Calculated properties

Task: estimate the vdW-DF2 result for CF4 in C2/c (at 4 GPa) (remark: without LO-TO splitting).
Answer: top optical phonon 1191 cm⁻¹

Task: estimate the PET-OMat-S (machine-learned potential) result for RuCuSi2 in P4/mmm (remark: without LO-TO splitting).
Answer: top optical phonon 444 cm⁻¹

Task: estimate the BEEF-vdW result for Ta2CSeTe in P3m1 (remark: without LO-TO splitting).
Answer: top optical phonon 566 cm⁻¹

Q: What does SevenNet-l3i5 (machine-learned potential) give for GaNi2Co in P4/mmm (-3% biaxial strain in the (001) plane) (remark: without LO-TO splitting)?
A: The top optical phonon is 301 cm⁻¹.

Task: estimate the MACE-MPA-0 (machine-learned potential) result for CoSrNaH6 in F-43m (remark: without LO-TO splitting).
Answer: top optical phonon 1827 cm⁻¹

Task: estimate the PET-OMat-S (machine-learned potential) result for Cr3Ta3Ge2 in R32 (remark: without LO-TO splitting).
Answer: top optical phonon 270 cm⁻¹

Q: What does HSE06 give for SnCu4Sb in P4mm (remark: without LO-TO splitting)?
A: The top optical phonon is 186 cm⁻¹.

Task: estimate the PET-MAD-S 1.6+D3(BJ) (machine-learned potential) result for C12H16Cl4N2O6Pt in P-1 (at 8 GPa) (remark: without LO-TO splitting).
Answer: top optical phonon 3689 cm⁻¹

Q: What does GFN1-xTB (tight binding) give for osbornite (TiN) (remark: without LO-TO splitting)?
A: The top optical phonon is 286 cm⁻¹.

Task: estimate the PET-OMat-S (machine-learned potential) result for Gd2PdAl4Si2 in I4/mmm (remark: without LO-TO splitting).
Answer: top optical phonon 346 cm⁻¹

Q: What does HSE06 give for Nb4MoGa in P4/mcc (remark: without LO-TO splitting)?
A: The top optical phonon is 291 cm⁻¹.

Task: estimate the PET-MAD-S 1.6 (machine-learned potential) result for Hg5Se4Te in R3m (remark: without LO-TO splitting).
Answer: top optical phonon 173 cm⁻¹

Task: estimate the PBEsol result for Ca4SbBr5 in C2/m (remark: without LO-TO splitting).
Answer: top optical phonon 230 cm⁻¹

Q: What does SevenNet-0 (machine-learned potential) give for AlNb8 in C2/m (remark: without LO-TO splitting)?
A: The top optical phonon is 251 cm⁻¹.

Q: What does MACE-MPA-0 (machine-learned potential) give for Ta2ScYO8 in I-4 (remark: without LO-TO splitting)?
A: The top optical phonon is 781 cm⁻¹.

Q: What does MACE-MPA-0 (machine-learned potential) give for NiCo4Ti in F-43m (remark: without LO-TO splitting)?
A: The top optical phonon is 362 cm⁻¹.

Task: estimate the MEAM (force field) result for Co3Ni in R-3m (remark: without LO-TO splitting).
Answer: top optical phonon 296 cm⁻¹

Q: What does PBEsol give for VSiO2 in R-3m (remark: without LO-TO splitting)?
A: The top optical phonon is 649 cm⁻¹.

Q: What does PET-MAD-S 1.6 (machine-learned potential) give for SnNaF2I in P21/m (remark: without LO-TO splitting)?
A: The top optical phonon is 392 cm⁻¹.

Task: estimate the r2SCAN result for CdIn2MgCl6 in R3 (remark: without LO-TO splitting).
Answer: top optical phonon 292 cm⁻¹

Q: What does PBEsol give for PbCo3 in Cmcm (remark: without LO-TO splitting)?
A: The top optical phonon is 269 cm⁻¹.

Q: What does r2SCAN+D3(BJ) give for C20H20F6O4PS12 in P-1 (at 0.5 GPa) (remark: without LO-TO splitting)?
A: The top optical phonon is 3175 cm⁻¹.

Task: estimate the SevenNet-l3i5 (machine-learned potential) result for Rh2MoMn in P4/mmm (remark: not the ground state; without LO-TO splitting).
Answer: top optical phonon 248 cm⁻¹

Task: estimate the r2SCAN result for SnIn2 in Fm-3m (remark: doubtful: differences from other cells or methods may come from unequal k-meshes, smearings or other settings; without LO-TO splitting).
Answer: top optical phonon 103 cm⁻¹

Q: What does MACE-MPA-0 (machine-learned potential) give for PtHf3S4Te4 in R3m (remark: without LO-TO splitting)?
A: The top optical phonon is 323 cm⁻¹.

Q: What does PBEsol give for TiPdSi in P-62m (remark: without LO-TO splitting)?
A: The top optical phonon is 376 cm⁻¹.

Task: estimate the MACE-MPA-0 (machine-learned potential) result for Ba3CaGe2O8 in P-3m1 (remark: without LO-TO splitting).
Answer: top optical phonon 760 cm⁻¹

Task: estimate the PBEsol result for GaCoSc2 in P4/mmm (remark: without LO-TO splitting).
Answer: top optical phonon 278 cm⁻¹

Q: What does SevenNet-l3i5 (machine-learned potential) give for Pd4MnY2As3 in P-4m2 (remark: without LO-TO splitting)?
A: The top optical phonon is 251 cm⁻¹.

Task: estimate the SevenNet-0 (machine-learned potential) result for Zr2PdNi3In2 in P-4m2 (remark: doubtful: it relaxed to a cell whose proportions differ from the given one's by over 8%; without LO-TO splitting).
Answer: top optical phonon 196 cm⁻¹

Task: estimate the SevenNet-l3i5 (machine-learned potential) result for In2Au6Sb in C2/m (remark: without LO-TO splitting).
Answer: top optical phonon 141 cm⁻¹

Task: estimate the MACE-MPA-0 (machine-learned potential) result for NiCoP in P4/nmm (remark: without LO-TO splitting).
Answer: top optical phonon 483 cm⁻¹